DFT results

alpha-quartz SiO2 in No. 154, Si-site vacancy, charge -1, spin 1/2, about C1 symmetry, nucleus: O with 1 Si at 1.64 Å, with the most spin / hybrid DFT (HSE06) (remark: this charge is never the stable one) / isotropic ¹⁷O hyperfine coupling a: -39.3 MHz / axial ¹⁷O hyperfine coupling b (A∥ = a + 2b): -132 MHz / quadrupole coupling eQVzz/h of ¹⁷O: -14.9 MHz / field-gradient asymmetry η: 0.46 / net spin on the atom (in its Voronoi cell): 0.895 electrons / net s spin on the atom (in its PAW sphere): 0.011 electrons
m-HfO2, Co-for-Hf substitution, charge -2, spin 3/2, about C1 symmetry, nucleus: O with 2 Hf at 1.98 to 2.05 Å and 1 Co at 2.09 Å, 2.09 Å from the atom with the most spin / r2SCAN on HSE06 geometries (remark: in a test radical the isotropic part was over 25% off the all-electron value) / isotropic ¹⁷O hyperfine coupling a: -14.4 MHz / axial ¹⁷O hyperfine coupling b (A∥ = a + 2b): -2.68 MHz